HISS gives Ga4AlAsSb4 (space group Cm) a calculated min. direct gap of 1.188 eV.